Calculated properties

La-doped layered hexagonal AlN (16.7% of cation sites, layers held flat), relaxed lattice parameters and positions (zero stress), one Al40La8N48 SQS, no configurational averaging by PBEsol (remark: the same calculation in HSE06 missed its lab check) -> calculated band gap (counting any defect levels) 1.87 eV